Simulation summary

Q: What does RPBE on r2SCAN+rVV10 geometries give for a slab of Pca2_1 Hf0.5Zr0.5O2(111) in contact on both sides with the (111) surface of short-circuited iridium electrodes (6 cation planes thick, ordered alloy, fcc Ir strained to fit the film, abrupt single-domain model, polarization counted from cubic fluorite, with 1/2 O added and 1/2 H added for each outermost cation at its top interface, polarized toward the top interface) (remark: not checked against measurements; includes any change in the interface's reconstruction)?
A: The ΔEOH relative to the stoichiometric interface, O2 and H2 references at 0 K, uncorrected is -2.00 eV per OH added.